Simulation summary

r²SCAN predicts that Ca5TiN4F2 (Amm2) has an electrons per atom (filled shells, Ti 3d) of 2.6, a band centre from the valence band top (filled shells, Ti 3d) of -1.72 eV, an electrons per atom (filled shells, N 2p) of 4.6, a band centre from the valence band top (filled shells, N 2p) of -1.08 eV, an electrons per atom (filled shells, F 2p) of 5.8 and a band centre from the valence band top (filled shells, F 2p) of -6.50 eV.

r²SCAN predicts that In2PdMg6 (P-62m) (remark: metallic, and in good metals electrons carry most of the heat) has a bulk over shear modulus of 2.05, a longitudinal sound speed of 4.43 km/s, a transverse sound speed of 2.41 km/s, a mean sound speed of 2.68 km/s, a Debye temperature of 289 K and a minimum lattice thermal conductivity of 0.67 W/(m K).

r²SCAN gives MoBa3O6 (P2_1/c) a field gradient Vzz (Mo) of 1.63 ×10²¹ V/m², a field gradient's asymmetry (Mo) of 0.82, a quadrupole coupling size (Mo) of 0.865 MHz and a highest NQR line (Mo) of 0.236 MHz.

r2SCAN shifted to the HSE06 gap predicts that CdNa2Cl4 (Pbam) has an onset of direct absorption at 1 per μm of 5.43 eV, a theoretical onset above band gap of 0.31 eV, an onset of direct absorption at 10 per μm of 5.97 eV, a direct absorption at 589 nm of 0.00 per μm and an efficiency of an ideal solar cell 0.5 μm thick by direct absorption of 0.0 %.

r²SCAN gives ordered Hf0.5Zr0.5Cu (P4/mmm) a magnetisation of 0.25 T and a spin polarisation at Fermi level of 27 %.

r²SCAN gives LaMg6Sn6 (Immm) a nearest neighbours (Sn–Sn) of 2.86 Å, a nearest neighbours (Mg–Sn) of 2.89 Å and a nearest neighbours (La–Sn) of 3.24 Å.

r2SCAN+rVV10 predicts that Ba2Sb2Te (I4/mmm) has an interband ε2 (0.5 eV) of 2.0, an interband ε2 (0.75 eV) of 15, an interband ε2 (1 eV) of 5.1, an interband ε2 (1.25 eV) of 2.5, an interband ε2 (1.5 eV) of 2.1 and an interband ε2 (2 eV) of 2.2.

r²SCAN gives Ca2Zn3GaGe4 (P-4m2) a nearest neighbours (Zn–Ge) of 2.42 Å, a nearest neighbours (Ga–Ge) of 2.59 Å and a nearest neighbours (Ca–Zn) of 3.29 Å.

r²SCAN gives PbSn(PO4)2 (P21/c) a gap slope with pressure of 58.9 meV/GPa, a theoretical gap slope with log volume of -3.45 eV, a theoretical least direct gap slope with log volume of -3.63 eV and a hydrostatic bulk modulus of 58.5 GPa.

r²SCAN gives Y4AsSe3 (Cmmm) a band centre from the Fermi level (filled shells, Se 4p) of -5.16 eV.

r²SCAN predicts that PtMnSi (Pnma) has a site moments (Mn) of 3.68 μB and a site moments (Si) of -0.12 μB.

r2SCAN+rVV10 predicts that Na3SbSe3 (P2_13) has an electron density of states mass of 7.9 m_e, an effective density of conduction states at 300 K of 5.6e+20 per cm³, a distance to the next conduction band of 0.00 eV, a hole mass of 4.5 m_e, a hole density of states mass of 12 m_e and an effective density of valence states at 300 K of 1.1e+21 per cm³.

r²SCAN predicts that UFeB4 (Pbam) has a shear modulus of 195 GPa, a Young's modulus of 454 GPa, a Poisson ratio of 0.17, a density of 9.75 g/cm³, a hydrostatic bulk modulus of 224 GPa and a universal anisotropy index of 0.18.

r2SCAN+rVV10 predicts that Y4CaSb5 (Immm) has a colour CIELAB (L*) of 62, a colour CIELAB (a*) of 3, a colour CIELAB (b*) of -2 and a colour CIELAB (C*) of 4.

r²SCAN predicts that Sc3Pd3In2Sn (Amm2) has a nearest neighbours (Pd–Sn) of 2.69 Å, a nearest neighbours (Pd–In) of 2.74 Å and a nearest neighbours (Sc–Pd) of 2.89 Å.

r²SCAN gives FeCaB4 (Pbam) a largest spin moment within a sphere of 1.29 μB and a best other order less best altermagnet of -24 meV per magnetic atom.

r²SCAN predicts that Ca2MgBiN (P4/mmm) has an electrons per atom (filled shells, Bi 6s) of 1.8, a band centre from the Fermi level (filled shells, Bi 6s) of -10.78 eV, an electrons per atom (filled shells, Bi 6p) of 4.9, a band centre from the Fermi level (filled shells, Bi 6p) of -2.20 eV, an electrons per atom (filled shells, N 2p) of 4.9 and a band centre from the Fermi level (filled shells, N 2p) of -2.42 eV.

r²SCAN gives InMnSc2C (P4/mmm) a formation energy of -0.6 eV/atom.

r2SCAN+rVV10 gives IrKCs2Cl6 (Fm-3m) a formation energy of -1.8 eV/atom.

r²SCAN gives Ta5Nb4Ir (P4/mmm) an absorption of a small sphere in water (400 to 700 nm) of 16 μm²/μm³ and an absorption of a small sphere in water (700 to 1350 nm) of 3.4 μm²/μm³.

r²SCAN gives GaRhCrTi (F-43m) an interband ε2 (3 eV) of 22 and an interband ε2 (5 eV) of 9.8.

HSE06 predicts that UIn2TlTe4 (P2/m) has a theoretical band gap of 0.0 eV.

HSE06 predicts that Ca2YSbO6 (Pc) has a theoretical band gap of 5.8 eV.

HSE06 predicts that NpCd3O6 (R-3) has a theoretical band gap of 3.7 eV.